Computed values

When Ti substituting for Zr (next to 3 Mg, 3 Sc and 6 Zr) in Mg3ScZr2 (C2/m) (1 in 12) is calculated with r2SCAN+SOC, the near-Fermi-level density of states (DOS, window half-width ≈ 0.4 eV) is 0.879 states/eV per atom.
We ran AM05 on the (10-10) surface plane of silver telluride Ag3Te (P63/mmc, hexagonal) (10.7 Å thick film) and found that its near-Fermi-level density of states (DOS, window half-width ≈ 0.2 eV) is 0.103 states/eV per atom.
When Ag4Hg2Sn2SOTe6 (Cm, monoclinic) is calculated with DFT (r2SCAN), the mass per unit volume is 6.398 g/cc, the average nearest-neighbor distance ⟨d_NN⟩ is 2.536 angstrom, the a-axis lattice constant is 12.33 angstrom, the b-axis lattice constant is 8.904 angstrom, the unit cell dimension c is 8.905 angstrom and the β (conventional cell) is 91.09 °.
We ran mBEEF on P_Cr⁰ in CrPO5 (Cc, monoclinic) (28-site supercell) and found that its total spin magnetic moment of the cell is 3 μ_B and its highest spin magnetic moment among all atomic sites is 1.272 μ_B.
We ran DFT (r2SCAN) on the barium strontium tin oxide BaSr3Sn2O8 (Cm, monoclinic) (remark: doubtful) and found that its directional harmonic mean hole mass ⟨1/m_h*⟩⁻¹ is 5.104 m_e.
We ran DFT (PBEsol) on AgInGeO4 (I-4) (remark: doubtful) and found that its relative permittivity ε_r (electronic contribution, averaged over directions) is 4.468 and its n_∞ (orientational average) is 2.114.
We ran DFT (PBEsol) on Sr3GeN3 (R-3, rhombohedral) (remark: doubtful: the gap is so narrow that the bands may be inverted) and found that its directional harmonic mean hole mass ⟨1/m_h*⟩⁻¹ is 0.994 m_e.
We ran DFT (r2SCAN) on the potassium copper vanadium sulfide K2CuVS4 (Fddd, orthorhombic) and found that its formation energy from the elements is -1.22 eV/atom.
We ran DFT (r2SCAN) on a CuO2Br(11-20) slab (R-3m, rhombohedral) (9.4 Å thick film) (remark: doubtful: it includes the strain energy of another functional's geometry) and found that its surface formation energy is 0.58 J/m^2.
When a two-dimensional structure of magnesium wolframate (C2/c, monoclinic) (thickness of 2 layers) is calculated with HSEsol, the IP is 9.59 eV.
When Cr_Mn in HfMnPd6 intermetallic (P63/mmc, hexagonal) (with 25% chromium) is calculated with AM05, the near-Fermi-level density of states (DOS, window half-width ≈ 0.4 eV) is 0.718 states/eV per atom, the electron spin polarization in an energy window around E_F is 21.75 %, the total spin magnetic moment of the cell is 13.98 μ_B and the highest spin magnetic moment among all atomic sites is 3.748 μ_B.
We ran MACE-MPA-0 (machine-learned potential) on Ca3MgS3O (Amm2, orthorhombic) (remark: doubtful: the cell and its end members may not have kept one structure) and found that its mixing energy relative to Ca3MgO4 and Ca3MgS4 in the Cmmm structure is 61.88 meV per atom.
When the (110) surface plane of Ca3AgIn2 intermetallic (P4/mmm, tetragonal) (7.8 Å thick film) is calculated with r2SCAN+SOC (remark: doubtful: it includes the strain energy of another functional's geometry), the surface formation energy is 0.69 J/m^2.
When V_O⁰ (next to 1 Mg and 3 Zn) in ordered Mg0.5Zn0.5O (P-421m, tetragonal) (32-site supercell) is calculated with r2SCAN+D3(BJ), the calculated largest energy gap near the Fermi level is 2.352 eV and the calculated energy gap between occupied and unoccupied states is 2.352 eV. Measurements on Mg0.5Zn0.5O (alloy) find a band gap of 4.5 eV (film, metastable solid solution).
We ran DFT (r2SCAN) on Zn substituting for Cu in BaMgCu2Si2 (P-3m1) (5.56% Zn) and found that its near-Fermi-level density of states (DOS, window half-width ≈ 0.4 eV) is 0.426 states/eV per atom.
We ran v2-sregTM on Se_Sb (next to 1 In and 5 Sn) in indium tin antimonide InSn2Sb3 (I4/mmm, tetragonal) (1 out of 15) (remark: doubtful) and found that its near-Fermi-level density of states (DOS, window half-width ≈ 0.4 eV) is 0.462 states/eV per atom.
We ran hybrid DFT (HSE06) on CaHgO2 (P63/mmc) and found that its formation energy from the elements is -1.77 eV/atom.
When BaCuO2 (P4/mmm) is calculated with HSE12s, the near-Fermi-level density of states (DOS, window half-width ≈ 0.4 eV) is 0.151 states/eV per atom.
We ran DFT (PBEsol) on N_O (site 1 of 2) in manganese indium tantalum oxide Mn2InTaO6 (R3, rhombohedral) (1 out of 24) and found that its total spin magnetic moment of the cell is 1 μ_B and its highest spin magnetic moment among all atomic sites is 4.089 μ_B.
When a half-Heusler TiRhSb(110) slab (F-43m, cubic) (10.7 Å thick film) is calculated with BEEF-vdW, the electron affinity χ is 4.31 eV.
When the (100) surface plane of Cu4Al intermetallic (P21/m, monoclinic) (8.4 Å thick film) is calculated with TM (remark: doubtful: it includes the strain energy of another functional's geometry), the surface formation energy is 2.11 J/m^2.
We ran r2SCAN+D3(BJ)-ATM on Ga2GeO5 (Pnnm, orthorhombic) and found that its calculated largest energy gap near the Fermi level is 3.289 eV and its calculated energy gap between occupied and unoccupied states is 3.289 eV.
When a neutral Cd vacancy in Li2CdGe (Fm-3m) (32-atom cell, from the pure elements) is calculated with DFT (r2SCAN) (remark: doubtful), the defect formation energy is 0.23 eV.
We ran vdW-DF-C09 on Sc4CNO2 (I4/mmm, tetragonal) and found that its near-Fermi-level density of states (DOS, window half-width ≈ 0.2 eV) is 0.188 states/eV per atom.
We ran MACE-MPA-0 (machine-learned potential) on the (110) surface plane of TaPd2Cu intermetallic (P4/mmm, tetragonal) (4.0 Å thick film) and found that its surface formation energy is 1.74 J/m^2.
We ran r2SCAN+SOC on the (0001) surface of ZrTi6Ge4 (R-3m) (21.1 Å film) and found that its near-Fermi-level density of states (DOS, window half-width ≈ 0.2 eV) is 0.991 states/eV per atom.
When Ga4AlIn3As6Sb2 (Cm) is calculated with hybrid DFT (HSE06) (remark: doubtful: it includes the strain energy of another functional's geometry), the mixing energy relative to Ga2Al2As3Sb and Ga2In2As3Sb in the Cmm2 structure is 5.897 meV per atom.
When CoRhAs2S2 (P21, monoclinic) is calculated with DSH, the median optical transition energy E_med is 4.159 eV.
We ran hybrid DFT (HSE06) on In_Sb in platinum copper antimonide Pt6CuSb (Fm-3m, cubic) (1 out of 4) and found that its near-Fermi-level density of states (DOS, window half-width ≈ 0.4 eV) is 0.530 states/eV per atom.
When Ag_Zn (next to 4 Te) in Zn3STe2 (C222, orthorhombic) (1 out of 12) is calculated with hybrid DFT (HSE06) (remark: doubtful: it includes the strain energy of another functional's geometry), the substitution energy E_sub is 1.36 eV.
When the (100) surface plane of hafnium cobalt silicide HfCoSi (P4/nmm, tetragonal) (9.2 Å thick film) is calculated with HISS, the workfunction is 3.94 eV.
We ran HSEsol on the (100) surface plane of BaNi2Ga2 intermetallic (I4/mmm, tetragonal) (10.4 Å thick film) and found that its workfunction is 3.23 eV.